Q: What does DFT-r2SCAN give for Mg15Mn (P-6m2) (remark: metallic, and in good metals electrons carry most of the heat)?
A: The Pugh's ductility index (B/G) is 1.63, the longitudinal wave velocity is 6.12 km/s, the shear-wave speed c_s is 3.56 km/s, the average elastic wave velocity v_m is 3.95 km/s, the Debye temperature T_D is 419 K and the minimum lattice contribution to the thermal conductivity is 0.94 W/(m K).